r²SCAN+SOC predicts that tetragonal Ba₂FO₃Sc (space group #129) (ε_[001] = -2.4%, uniaxial) has a strain energy Es of 3.342 meV per atom and a uniaxial stress (tension positive) of -2.755 GPa.